[r2SCAN shifted to the HSE06 gap] NaCuZnF6 [P-31c]: refractive index at 589 nm (across c) = 1.62, refractive index at 589 nm (along c) = 1.54
[r2SCAN+rVV10 shifted to the HSE06 gap] Na2DyTmTe4 [P2/m]: refractive index at 589 nm (perpendicular to the ab plane) = 2.73, refractive index at 589 nm (along b) = 3.04, refractive index at 589 nm (along a) = 3.04
[r2SCAN shifted to the HSE06 gap] LiCeClF4 [C2/m]: refractive index at 589 nm (along b) = 1.62, refractive index at 589 nm (at 9° from c) = 1.86, refractive index at 589 nm (nearly perpendicular to the bc plane) = 2.07
[r2SCAN+rVV10 shifted to the HSE06 gap] C2H12B2N2 [P21/c]: refractive index at 589 nm (along b) = 1.62, refractive index at 589 nm (perpendicular to the ab plane) = 1.64, refractive index at 589 nm (along a) = 1.65